{"formula": "tetragonal Ti4WMoGa2", "sg": "P4/mmm", "xc": "r²SCAN", "ΔEf [eV/atom]": -0.3}
{"formula": "tetragonal TlAuO", "sg": "I-4m2", "xc": "r2SCAN+rVV10", "ΔEf [eV/atom]": -0.4}
{"formula": "monoclinic Rb2TiVF6", "sg": "C2/m", "xc": "HSE", "ΔEf [eV/atom]": -3.1}
{"formula": "monoclinic OsSbAs", "sg": "P2_1/c", "xc": "r²SCAN", "ΔEf [eV/atom]": -0.1}